Simulation summary

DFT-r2SCAN gives a (110)-oriented slab of Pd8Cu (thickness ≈ 12 Å, indexed as {100} in the underlying cubic cell) a work function of 5.08 eV.

DFT (LDA) predicts that the (010) surface of NiCuAl (Cmcm) (11.7 Å film) has a work function of 4.93 eV.

rev-vdW-DF2 gives the (11-20) face of HgSnBi2 (R-3m) (d_slab = 8.8 Å) a work function of 4.39 eV.

DFT-HSE06 gives the (100) face of Mg2Si (P4/nmm) (d_slab = 8.3 Å) a work function of 3.64 eV.

DFT-HSE06 predicts that a (001)-oriented slab of EuVO4 (~11 Å thick, outermost O replaced by S) (remark: doubtful: the run may have ended in a false, metastable or unconverged electronic or spin state) has a work function of 5.22 eV.

DFT-PBEsol predicts that the (100) face of TaWMo4 (Cmmm) (d_slab = 6.7 Å) has a work function of 4.80 eV.

HSE12 gives the (110) face of V5Mo4Rh (P4/mmm) (d_slab = 6.4 Å) a work function of 4.81 eV.

DFT-r2SCAN gives the (110) face of ZrTiAg (P4/nmm) (d_slab = 9.8 Å) a work function of 4.09 eV.

DFT-r2SCAN predicts that the (001) surface of NbMoSi (Pnma) (4.0 Å film) has a work function of 4.36 eV.

DFT-HSE06 gives the (11-20) face of ordered AlP0.5As0.5 (R-3m) (d_slab = 9.0 Å) a work function of 4.73 eV.

DFT-r2SCAN predicts that the (110) face of YScZnIn (F-43m) (d_slab = 5.0 Å) has a work function of 3.49 eV.

HSE12 gives the (10-10) face of MnNi3Zn2 (P-3m1) (d_slab = 7.0 Å) (remark: doubtful) a work function of 4.15 eV.

DFT-PBEsol predicts that the (110) face of ScRuNiZn (F-43m) (d_slab = 4.3 Å) has a work function of 3.54 eV.

WC gives a (0001)-oriented slab of Mn2Ga2Sn (~15 Å thick, indexed on the ordered crystal's axes, outermost Ga replaced by Pb) a work function of 3.93 eV.

DFT-r2SCAN predicts that the (100) surface of HfNiSi3 (Cmmm) (7.7 Å film) has a work function of 4.57 eV.

BLYP predicts that the (100) face of ZrPd6Au2 (C2/m) (d_slab = 12.6 Å) has a work function of 4.38 eV.

rev-vdW-DF2 gives the (100) surface of Sr2PbGe2 (Cmmm) (8.1 Å film) a work function of 3.27 eV.

DFT-PBEsol gives the (010) face of Ca2Fe2Ge2N (C2/m) (d_slab = 5.9 Å) a work function of 3.78 eV.

DFT-r2SCAN gives a neutral vacancy on the I sublattice (V_I) in a sheet of Mg2MnI6 (36-atom supercell) a work function of 3.21 eV.

DFT-r2SCAN gives the (001) face of CuSn2 (Pnma) (d_slab = 5.9 Å) a work function of 4.41 eV.

SG4 predicts that the (110) surface of HfZr2NbN4 (P4/mmm) (11.2 Å film) has a work function of 2.30 eV.

vdW-DF-cx predicts that the (001) face of PdCu2 (I4/mmm) (d_slab = 17.8 Å) has a work function of 4.21 eV.

DFT-r2SCAN gives a (11-20)-oriented slab of YHf2N3 (with a thickness of about 10 Å, orientation given in the ordered crystal's own axes) a work function of 3.08 eV.

HISS gives the (100) surface of RhCo2Pt (I-4m2) (5.5 Å film) a work function of 4.51 eV.